Simulation summary

Sr2Ca3LaTe6 (space group C2/m), K substituting for Sr, 1 in 6 by PET-OMat-S (machine-learned potential) → substitution energy E_sub 0.6 eV